* CrV<sub>4</sub> in R-3m, no. 166, at 12 gigapascals: DFT-HSE06 calculated energy gap 0.0 eV